Simulation summary

4H-SiC (P63mc), Cl on C's site next to interstitial F, on the hexagonal site of C, net spin 0 μB at charge 0 and 1 μB at charge -1, in a metastable form at charge 0 by r2SCAN + one-dimensional multiphonon theory with HSE06 coupling (remark: a lower electronic state was found; the carrier changes its orbital on the way; such values missed their lab check badly, and real capture can be far faster) => direct multiphonon-emission cross section for conduction-band electron capture at 300 K, q = 0 1.6e-16 cm²